DFT results

| Formula | Symmetry | Case | Theory | Result |
|---|---|---|---|---|
| NbS6W2 | P-3m1, No. 164 | under 3 GPa pressure | vdW-DF-cx | density of states within about 0.2 eV of the Fermi energy 0.446 states/eV per atom |
| diplatinum silicide | I4/mmm, No. 139 | +1% biaxial strain parallel to (001), zero out-of-plane strain | PBEsol+SOC | density of states within about 0.2 eV of the Fermi energy 0.279 states/eV per atom; average band velocity magnitude at EF 8.906 10⁵ m/s |